Computed values

According to r2SCAN+rVV10, Sr2IrAl (space group R3m, no. 160) has a formation enthalpy of -0.45 eV/atom. At the r2SCAN+rVV10 level, a disordered solid solution of GaxAu1−xSb (x = 0.733) (space group F-43m, no. 216) (remark: Its Au was calculated without spin, though such an ion may have a moment. In our three tests the state with spin was the lower, so these values may be a wrong state's) shows a formation enthalpy of -0.07 eV/atom. In the lab, PtI2 (phase not stated) shows a formation enthalpy of -16.7 kJ/mol (298 K). According to r2SCAN+rVV10, beta-platinous iodide (space group P2_1/c, no. 14) has a formation enthalpy of -0.17 eV/atom. At the r2SCAN+rVV10 level, a disordered solid solution of GexRh1−xSe (x = 0.75) (space group Pnma, no. 62) (remark: The cell didn't keep the structure that is given, since its atoms moved up to 2.2 Å from their sites, so its values are those of a distorted form) shows a formation enthalpy of -0.20 eV/atom. At the r²SCAN level, a random alloy of Cu2Hg0.75Co0.25SnS4 (space group I-42m) shows a formation enthalpy of -0.40 eV/atom. At the r²SCAN level, a random alloy of Y5Ge1.5Sn1.5 (space group P63/mcm) shows a formation enthalpy of -0.88 eV/atom. At the r²SCAN level, Sr3CaFe4O12 (space group Amm2, no. 38) shows a formation enthalpy of -2.27 eV/atom. According to r2SCAN+rVV10, Sr14Sn3As12 (space group R3, no. 146) has a formation enthalpy of -1.24 eV/atom.